Computed values

DFT-PBEsol gives Ti4RuPd in P4/mmm a ρ_0λ within the basal plane of 10.74 10⁻¹⁶ Ω m², a ρ × λ parallel to the c axis of 16.05 10⁻¹⁶ Ω m², a ν_VRH of 0.292, a longitudinal sound velocity v_l (polycrystalline) of 6.134 km s⁻¹, a transverse sound velocity v_t of the polycrystalline aggregate of 3.327 km s⁻¹ and a Debye temperature Θ_D from the average sound velocity of 447.1 K.